At the r²SCAN+rVV10 level, a shorted SrRuO3(001)/PbTiO3(001)/SrRuO3(001) MFM stack (tetragonal P4mm ferroelectric, SrO electrode termination) (17 cation planes thick, ending in TiO2, cubic perovskite SrRuO3 strained to fit the film, abrupt single-domain model, with Zr in place of all the outermost cations at its top interface, polarized away from the top interface, at the interface that the polarization points toward) (remark: not checked against measurements) shows a vertical distance between the outermost film cations and the electrode's surface plane of 1.94 Å, a vertical buckling in the electrode's terminating layer at the interface of 0.28 Å, an areal Bader charge density of the nearer half of the electrode of -0.05 e/nm², an average Bader charge of the film's outermost O atoms of -1.29 e and a z(outermost O) − z(outermost cations) in the film (z pointing outward) of -0.19 Å.

At the r²SCAN+rVV10 level, a shorted capacitor of polar (Pca21) Hf0.5Zr0.5O2 (001) between W(110) electrodes (8 cation planes thick, ordered alloy, bcc W strained to fit the film, abrupt single-domain model, polarization counted from cubic fluorite, with Ti in place of all the outermost cations at its top interface, polarized away from the top interface, at the interface that the polarization points away from) (remark: not checked against measurements; the film reconstructed here) shows a vertical distance between the outermost film cations and the electrode's surface plane of 2.80 Å, a vertical buckling in the electrode's terminating layer at the interface of 0.20 Å, an areal Bader charge density of the nearer half of the electrode of 4.27 e/nm², an average Bader charge of the film's outermost O atoms of -1.20 e and a z(outermost O) − z(outermost cations) in the film (z pointing outward) of 1.52 Å.

According to r²SCAN+rVV10, a ferroelectric Pca2_1 ZrO2(001) film sandwiched between W(110) electrodes under short-circuit conditions (4 cation planes thick, bcc W strained to fit the film, abrupt single-domain model, polarization counted from cubic fluorite, at the interface that the polarization points toward) (remark: not checked against measurements) has a vertical distance between the outermost film cations and the electrode's surface plane of 2.55 Å, a vertical buckling in the electrode's terminating layer at the interface of 0.33 Å, an areal Bader charge density of the nearer half of the electrode of -0.04 e/nm², an average Bader charge of the film's outermost O atoms of -1.26 e and a z(outermost O) − z(outermost cations) in the film (z pointing outward) of 0.94 Å.

According to r²SCAN+rVV10, a wurtzite Al0.67Sc0.33N(0001) capacitor with Ti-terminated TiB2(0001) electrodes under short-circuit boundary conditions (8 cation planes thick, ordered alloy with zigzag chains of the rarer cation, AlB2-type TiB2 strained to fit the film, abrupt single-domain model, at the interface that the polarization points toward) (remark: not checked against measurements; the electrode is strained by up to 6.8%) has a vertical distance between the outermost film cations and the electrode's surface plane of 2.66 Å, a vertical buckling in the electrode's terminating layer at the interface of 0.21 Å, an areal Bader charge density of the nearer half of the electrode of 0.64 e/nm², an average Bader charge of the film's outermost N atoms of -2.23 e and a z(outermost N) − z(outermost cations) in the film (z pointing outward) of -0.52 Å.

At the r²SCAN+rVV10 level, a shorted capacitor of tetragonal (P4mm) PbTiO3 (001) between Pt(001) electrodes (17 cation planes thick, ending in TiO2, fcc Pt strained to fit the film, abrupt single-domain model, with Sn in place of all the outermost cations at its top interface, polarized toward the top interface, at the interface that the polarization points away from) (remark: not checked against measurements) shows a vertical distance between the outermost film cations and the electrode's surface plane of 2.39 Å, a vertical buckling in the electrode's terminating layer at the interface of 0.00 Å, an areal Bader charge density of the nearer half of the electrode of 1.92 e/nm², an average Bader charge of the film's outermost O atoms of -1.08 e and a z(outermost O) − z(outermost cations) in the film (z pointing outward) of 0.34 Å.

At the r²SCAN+rVV10 level, a wurtzite AlN(0001) thin-film capacitor with its top and bottom Pt(111) electrodes shorted together (6 cation planes thick, fcc Pt strained to fit the film, abrupt single-domain model, at the interface that the polarization points toward) (remark: not checked against measurements; an electrode reconstructed) shows a vertical distance between the outermost film cations and the electrode's surface plane of 2.36 Å, a vertical buckling in the electrode's terminating layer at the interface of 0.13 Å, an areal Bader charge density of the nearer half of the electrode of -6.89 e/nm², an average Bader charge of the film's outermost N atoms of -2.36 e and a z(outermost N) − z(outermost cations) in the film (z pointing outward) of -0.62 Å.

According to r²SCAN+rVV10, a shorted capacitor of polar (Pca21) ZrO2 (111) between N-ended WN(0001) electrodes (6 cation planes thick, NiAs-type WN strained to fit the film, abrupt single-domain model, polarization counted from cubic fluorite, at the interface that the polarization points toward) (remark: not checked against measurements; an electrode reconstructed; the film reconstructed here) has a vertical distance between the outermost film cations and the electrode's surface plane of 2.25 Å, a vertical buckling in the electrode's terminating layer at the interface of 0.14 Å, an areal Bader charge density of the nearer half of the electrode of -3.03 e/nm², an average Bader charge of the film's outermost O atoms of -1.07 e and a z(outermost O) − z(outermost cations) in the film (z pointing outward) of 0.98 Å.

According to r²SCAN+rVV10, ZrO2 (tetragonal, P42/nmc, (100) orientation) between the Si-terminated (001) faces of two CoSi2 electrodes shorted together (8 cation planes thick, clamped to the polar phase's lattice, pseudocubic indices, fourfold axis in the plane along the polar phase's long axis, fluorite-type CoSi2 strained to fit the film, abrupt single-domain model, at the wider of its two interfaces) (remark: not checked against measurements; the film's middle turned polar; the film reconstructed here) has a vertical distance between the outermost film cations and the electrode's surface plane of 2.48 Å, a vertical buckling in the electrode's terminating layer at the interface of 0.11 Å, an areal Bader charge density of the nearer half of the electrode of 2.80 e/nm², an average Bader charge of the film's outermost O atoms of -1.49 e and a z(outermost O) − z(outermost cations) in the film (z pointing outward) of 0.86 Å.

According to r²SCAN+rVV10, a shorted capacitor of tetragonal (P4mm) PbTiO3 (001) between TiN(001) electrodes (17 cation planes thick, ending in PbO, rock-salt TiN strained to fit the film, abrupt single-domain model, at the interface that the polarization points away from) (remark: not checked against measurements; the electrode is strained by up to 8.1%) has a vertical distance between the outermost film cations and the electrode's surface plane of 2.96 Å, a vertical buckling in the electrode's terminating layer at the interface of 0.92 Å, an areal Bader charge density of the nearer half of the electrode of 3.27 e/nm², an average Bader charge of the film's outermost O atoms of -1.21 e and a z(outermost O) − z(outermost cations) in the film (z pointing outward) of 0.63 Å.

According to r²SCAN+rVV10, a short-circuited MoN(0001)/HfO2(001)/MoN(0001) capacitor with a polar Pca2_1 film and N-terminated electrodes (8 cation planes thick, NiAs-type MoN strained to fit the film, abrupt single-domain model, polarization counted from cubic fluorite, polarity named as it started, at the interface that the polarization points toward) (remark: not checked against measurements; the electrode is strained by up to 5.7%; the film didn't stay uniform, so its phase and any polarization are only the starting ones; an electrode reconstructed; the film reconstructed here) has a vertical distance between the outermost film cations and the electrode's surface plane of 1.95 Å, a vertical buckling in the electrode's terminating layer at the interface of 0.21 Å, an areal Bader charge density of the nearer half of the electrode of -4.10 e/nm², an average Bader charge of the film's outermost O atoms of -1.24 e and a z(outermost O) − z(outermost cations) in the film (z pointing outward) of 0.18 Å.

According to r²SCAN+rVV10, a shorted capacitor of polar (Pca21) Hf0.5Zr0.5O2 (001) between N-ended MoN(0001) electrodes (8 cation planes thick, ordered alloy, NiAs-type MoN strained to fit the film, abrupt single-domain model, polarization counted from cubic fluorite, at the interface that the polarization points toward) (remark: not checked against measurements; the electrode is strained by up to 8.1%; an electrode reconstructed) has a vertical distance between the outermost film cations and the electrode's surface plane of 1.90 Å, a vertical buckling in the electrode's terminating layer at the interface of 0.13 Å, an areal Bader charge density of the nearer half of the electrode of -4.51 e/nm², an average Bader charge of the film's outermost O atoms of -1.05 e and a z(outermost O) − z(outermost cations) in the film (z pointing outward) of 0.54 Å.

At the r²SCAN+rVV10 level, a shorted capacitor of polar (Pca21) Hf0.5Zr0.5O2 (111) between Cr(111) electrodes (6 cation planes thick, ordered alloy, bcc Cr strained to fit the film, abrupt single-domain model, polarization counted from cubic fluorite, at the interface that the polarization points away from) (remark: not checked against measurements; the electrode is strained by up to 6.0%) shows a vertical distance between the outermost film cations and the electrode's surface plane of 2.38 Å, a vertical buckling in the electrode's terminating layer at the interface of 0.20 Å, an areal Bader charge density of the nearer half of the electrode of 2.85 e/nm², an average Bader charge of the film's outermost O atoms of -1.33 e and a z(outermost O) − z(outermost cations) in the film (z pointing outward) of 1.26 Å.

At the r²SCAN+rVV10 level, a ferroelectric Pca2_1 Hf0.5Zr0.5O2(001) film sandwiched between Mo(110) electrodes under short-circuit conditions (8 cation planes thick, ordered alloy, bcc Mo strained to fit the film, abrupt single-domain model, polarization counted from cubic fluorite, with 1/2 O removed and 1/2 F added for each outermost cation at its top interface, polarized away from the top interface, at the interface that the polarization points away from) (remark: not checked against measurements) shows a vertical distance between the outermost film cations and the electrode's surface plane of 2.89 Å, a vertical buckling in the electrode's terminating layer at the interface of 0.36 Å, an areal Bader charge density of the nearer half of the electrode of 1.47 e/nm², an average Bader charge of the film's outermost F atoms of -0.80 e, an average Bader charge of the film's outermost O atoms of -1.26 e and a z(outermost F) − z(outermost cations) in the film (z pointing outward) of 1.11 Å.

At the r²SCAN+rVV10 level, a shorted SrIrO3(001)/PbTiO3(001)/SrIrO3(001) MFM stack (tetragonal P4mm ferroelectric, IrO2 electrode termination) (17 cation planes thick, ending in PbO, cubic perovskite SrIrO3 strained to fit the film, abrupt single-domain model, at the interface that the polarization points away from) (remark: not checked against measurements) shows a vertical distance between the outermost film cations and the electrode's surface plane of 2.44 Å, a vertical buckling in the electrode's terminating layer at the interface of 0.23 Å, an areal Bader charge density of the nearer half of the electrode of -0.11 e/nm², an average Bader charge of the film's outermost O atoms of -1.08 e and a z(outermost O) − z(outermost cations) in the film (z pointing outward) of 0.34 Å.

At the r²SCAN+rVV10 level, a tetragonal P4mm BaTiO3(001) ferroelectric capacitor with Al(001) electrodes under short-circuit boundary conditions (16 cation planes thick, ending in TiO2 below and BaO above, fcc Al strained to fit the film, abrupt single-domain model, polarized away from the top interface, at the interface that the polarization points away from) (remark: not checked against measurements; an electrode reconstructed) shows a vertical distance between the outermost film cations and the electrode's surface plane of 2.81 Å, a vertical buckling in the electrode's terminating layer at the interface of 1.03 Å, an areal Bader charge density of the nearer half of the electrode of 3.26 e/nm², an average Bader charge of the film's outermost O atoms of -1.58 e and a z(outermost O) − z(outermost cations) in the film (z pointing outward) of 0.51 Å.

At the r²SCAN+rVV10 level, a wurtzite Al0.67Sc0.33N(0001) thin-film capacitor with its top and bottom Pd(111) electrodes shorted together (8 cation planes thick, ordered alloy with zigzag chains of the rarer cation, fcc Pd strained to fit the film, abrupt single-domain model, at the interface that the polarization points away from) (remark: not checked against measurements) shows a vertical distance between the outermost film cations and the electrode's surface plane of 2.53 Å, a vertical buckling in the electrode's terminating layer at the interface of 0.37 Å, an areal Bader charge density of the nearer half of the electrode of 0.90 e/nm², an average Bader charge of the film's outermost N atoms of -1.86 e and a z(outermost N) − z(outermost cations) in the film (z pointing outward) of 0.51 Å.

According to r²SCAN+rVV10, a shorted capacitor of polar (Pca21) Hf0.5Zr0.5O2 (001) between IrAl(110) electrodes (8 cation planes thick, ordered alloy, CsCl-type IrAl strained to fit the film, abrupt single-domain model, polarization counted from cubic fluorite, at the interface that the polarization points away from) (remark: not checked against measurements) has a vertical distance between the outermost film cations and the electrode's surface plane of 2.75 Å, a vertical buckling in the electrode's terminating layer at the interface of 0.43 Å, an areal Bader charge density of the nearer half of the electrode of 3.64 e/nm², an average Bader charge of the film's outermost O atoms of -1.39 e and a z(outermost O) − z(outermost cations) in the film (z pointing outward) of 1.42 Å.

According to r²SCAN+rVV10, a shorted capacitor of tetragonal (P4mm) BaTiO3 (001) between Pt(001) electrodes (17 cation planes thick, ending in BaO, at -1% biaxial strain, fcc Pt strained to fit the film, abrupt single-domain model, at the interface that the polarization points toward) (remark: not checked against measurements) has a vertical distance between the outermost film cations and the electrode's surface plane of 3.13 Å, a vertical buckling in the electrode's terminating layer at the interface of 0.02 Å, an areal Bader charge density of the nearer half of the electrode of -1.97 e/nm², an average Bader charge of the film's outermost O atoms of -1.23 e and a z(outermost O) − z(outermost cations) in the film (z pointing outward) of -0.23 Å.

At the r²SCAN+rVV10 level, a tetragonal P4mm KNbO3(001) ferroelectric capacitor with Ag(001) electrodes under short-circuit boundary conditions (17 cation planes thick, ending in KO, fcc Ag strained to fit the film, abrupt single-domain model, at the interface that the polarization points away from) (remark: not checked against measurements) shows a vertical distance between the outermost film cations and the electrode's surface plane of 2.63 Å, a vertical buckling in the electrode's terminating layer at the interface of 0.51 Å, an areal Bader charge density of the nearer half of the electrode of 1.76 e/nm², an average Bader charge of the film's outermost O atoms of -1.17 e and a z(outermost O) − z(outermost cations) in the film (z pointing outward) of 0.26 Å.

According to r²SCAN+rVV10, a shorted MIM structure with TiN(001) plates and a (001)-oriented P4mm KNbO3 insulator (17 cation planes thick, ending in NbO2, rock-salt TiN strained to fit the film, abrupt single-domain model, at the interface that the polarization points away from) (remark: not checked against measurements; the electrode is strained by up to 6.0%) has a vertical distance between the outermost film cations and the electrode's surface plane of 2.36 Å, a vertical buckling in the electrode's terminating layer at the interface of 0.20 Å, an areal Bader charge density of the nearer half of the electrode of 1.67 e/nm², an average Bader charge of the film's outermost O atoms of -1.27 e and a z(outermost O) − z(outermost cations) in the film (z pointing outward) of 0.24 Å.

At the r²SCAN+rVV10 level, a zero-bias (short-circuit) capacitor with W(110) contacts on both faces of a P42/nmc HfO2(100) layer (8 cation planes thick, clamped to the polar phase's lattice, pseudocubic indices, fourfold axis in the plane along the polar phase's long axis, bcc W strained to fit the film, abrupt single-domain model, at the wider of its two interfaces) (remark: not checked against measurements) shows a vertical distance between the outermost film cations and the electrode's surface plane of 2.67 Å, a vertical buckling in the electrode's terminating layer at the interface of 0.23 Å, an areal Bader charge density of the nearer half of the electrode of 1.94 e/nm², an average Bader charge of the film's outermost O atoms of -1.27 e and a z(outermost O) − z(outermost cations) in the film (z pointing outward) of 1.18 Å.

According to r²SCAN+rVV10, a shorted SrRuO3(001)/BaTiO3(001)/SrRuO3(001) MFM stack (tetragonal P4mm ferroelectric, SrO electrode termination) (17 cation planes thick, ending in TiO2, at -0.6% biaxial strain, cubic perovskite SrRuO3 strained to fit the film, abrupt single-domain model, at the interface that the polarization points away from) (remark: not checked against measurements) has a vertical distance between the outermost film cations and the electrode's surface plane of 1.97 Å, a vertical buckling in the electrode's terminating layer at the interface of 0.08 Å, an areal Bader charge density of the nearer half of the electrode of 1.68 e/nm², an average Bader charge of the film's outermost O atoms of -1.31 e and a z(outermost O) − z(outermost cations) in the film (z pointing outward) of 0.11 Å.

According to r²SCAN+rVV10, a ferroelectric Pca2_1 Hf0.5Zr0.5O2(001) film sandwiched between Pt(110) electrodes under short-circuit conditions (8 cation planes thick, ordered alloy, fcc Pt strained to fit the film, abrupt single-domain model, polarization counted from cubic fluorite, at the interface that the polarization points toward) (remark: not checked against measurements; the electrode is strained by up to 5.7%; an electrode reconstructed; the film reconstructed here) has a vertical distance between the outermost film cations and the electrode's surface plane of 2.31 Å, a vertical buckling in the electrode's terminating layer at the interface of 0.53 Å, an areal Bader charge density of the nearer half of the electrode of -2.64 e/nm², an average Bader charge of the film's outermost O atoms of -1.22 e and a z(outermost O) − z(outermost cations) in the film (z pointing outward) of 0.55 Å.

At the r²SCAN+rVV10 level, a ferroelectric Pca2_1 HfO2(001) film sandwiched between Pd(111) electrodes under short-circuit conditions (8 cation planes thick, fcc Pd strained to fit the film, abrupt single-domain model, polarization counted from cubic fluorite, at the interface that the polarization points away from) (remark: not checked against measurements; the electrode is strained by up to 5.3%; an electrode reconstructed) shows a vertical distance between the outermost film cations and the electrode's surface plane of 2.86 Å, a vertical buckling in the electrode's terminating layer at the interface of 0.06 Å, an areal Bader charge density of the nearer half of the electrode of 1.61 e/nm², an average Bader charge of the film's outermost O atoms of -1.14 e and a z(outermost O) − z(outermost cations) in the film (z pointing outward) of 1.24 Å.

At the r²SCAN+rVV10 level, a zero-bias (short-circuit) capacitor with Ru(0001) contacts on both sides of a P21/c Hf0.5Zr0.5O2(001) layer (8 cation planes thick, ordered alloy, clamped to the polar phase's lattice, twofold axis a along the polar phase's long axis, hcp Ru strained to fit the film, abrupt single-domain model, at the wider of its two interfaces) (remark: not checked against measurements; the electrode is strained by up to 5.9%) shows a vertical distance between the outermost film cations and the electrode's surface plane of 2.79 Å, a vertical buckling in the electrode's terminating layer at the interface of 0.25 Å, an areal Bader charge density of the nearer half of the electrode of 0.52 e/nm², an average Bader charge of the film's outermost O atoms of -1.23 e and a z(outermost O) − z(outermost cations) in the film (z pointing outward) of 1.07 Å.

At the r²SCAN+rVV10 level, a shorted thin-film capacitor of wurtzite-structured AlN(0001) with N-terminated NbN(111) as top and bottom electrodes (8 cation planes thick, rock-salt NbN strained to fit the film, abrupt single-domain model, at the interface that the polarization points away from) (remark: not checked against measurements; an electrode reconstructed) shows a vertical distance between the outermost film cations and the electrode's surface plane of 2.34 Å, a vertical buckling in the electrode's terminating layer at the interface of 0.00 Å, an areal Bader charge density of the nearer half of the electrode of 1.91 e/nm², an average Bader charge of the film's outermost N atoms of -2.06 e and a z(outermost N) − z(outermost cations) in the film (z pointing outward) of 0.52 Å.

According to r²SCAN+rVV10, a shorted thin-film capacitor of wurtzite-structured Al0.67Sc0.33N(0001) with Ti-terminated TiN(111) as top and bottom electrodes (thickness: 10 cation planes, alloy ordering: zigzag chains of the minority cation, electrodes: B1 TiN strained to the film, model: abrupt, single-domain, interface: the one P points away from) (remark: not checked against measurements; the electrode is strained by up to 5.6%) has a vertical distance between the outermost film cations and the electrode's surface plane of 2.46 Å, a vertical buckling in the electrode's terminating layer at the interface of 0.09 Å, an areal Bader charge density of the nearer half of the electrode of 5.92 e/nm², an average Bader charge of the film's outermost N atoms of -2.18 e and a z(outermost N) − z(outermost cations) in the film (z pointing outward) of 0.85 Å.

At the r²SCAN+rVV10 level, a ferroelectric Pca2_1 Hf0.5Zr0.5O2(001) film sandwiched between Nb(110) electrodes under short-circuit conditions (8 cation planes thick, ordered alloy, bcc Nb strained to fit the film, abrupt single-domain model, polarization counted from cubic fluorite, at the interface that the polarization points away from) (remark: not checked against measurements) shows a vertical distance between the outermost film cations and the electrode's surface plane of 2.86 Å, a vertical buckling in the electrode's terminating layer at the interface of 0.19 Å, an areal Bader charge density of the nearer half of the electrode of 4.71 e/nm², an average Bader charge of the film's outermost O atoms of -1.36 e and a z(outermost O) − z(outermost cations) in the film (z pointing outward) of 1.64 Å.

According to r²SCAN+rVV10, a capacitor stack at 0 V (film: wurtzite AlN (0001), both electrodes: Ru (0001)) (12 cation planes thick, hcp Ru strained to fit the film, abrupt single-domain model, at the interface that the polarization points away from) (remark: not checked against measurements) has a vertical distance between the outermost film cations and the electrode's surface plane of 2.65 Å, a vertical buckling in the electrode's terminating layer at the interface of 0.05 Å, an areal Bader charge density of the nearer half of the electrode of 2.92 e/nm², an average Bader charge of the film's outermost N atoms of -2.08 e and a z(outermost N) − z(outermost cations) in the film (z pointing outward) of 0.60 Å.

At the r²SCAN+rVV10 level, a wurtzite Al0.67Sc0.33N(0001) thin-film capacitor with its top and bottom Pt(111) electrodes shorted together (8 cation planes thick, ordered alloy with zigzag chains of the rarer cation, at -2% biaxial strain, fcc Pt strained to fit the film, abrupt single-domain model, at the interface that the polarization points away from) (remark: not checked against measurements) shows a vertical distance between the outermost film cations and the electrode's surface plane of 2.62 Å, a vertical buckling in the electrode's terminating layer at the interface of 0.39 Å, an areal Bader charge density of the nearer half of the electrode of 0.91 e/nm², an average Bader charge of the film's outermost N atoms of -1.80 e and a z(outermost N) − z(outermost cations) in the film (z pointing outward) of 0.55 Å.

According to r²SCAN+rVV10, a shorted thin-film capacitor of wurtzite-structured Al0.67Sc0.33N(0001) with Zr-terminated ZrN(111) as top and bottom electrodes (thickness: 8 cation planes, alloy ordering: zigzag chains of the minority cation, electrodes: B1 ZrN strained to the film, model: abrupt, single-domain, interface: the one P points away from) (remark: not checked against measurements) has a vertical distance between the outermost film cations and the electrode's surface plane of 2.67 Å, a vertical buckling in the electrode's terminating layer at the interface of 0.06 Å, an areal Bader charge density of the nearer half of the electrode of 4.34 e/nm², an average Bader charge of the film's outermost N atoms of -2.15 e and a z(outermost N) − z(outermost cations) in the film (z pointing outward) of 0.57 Å.

At the r²SCAN+rVV10 level, a short-circuited metal-ferroelectric-metal capacitor with (001)-oriented Pca21 HfO2 and RuAl(110) electrodes (8 cation planes thick, CsCl-type RuAl strained to fit the film, abrupt single-domain model, polarization counted from cubic fluorite, at the interface that the polarization points toward) (remark: not checked against measurements) shows a vertical distance between the outermost film cations and the electrode's surface plane of 2.43 Å, a vertical buckling in the electrode's terminating layer at the interface of 0.46 Å, an areal Bader charge density of the nearer half of the electrode of -0.31 e/nm², an average Bader charge of the film's outermost O atoms of -1.32 e and a z(outermost O) − z(outermost cations) in the film (z pointing outward) of 0.68 Å.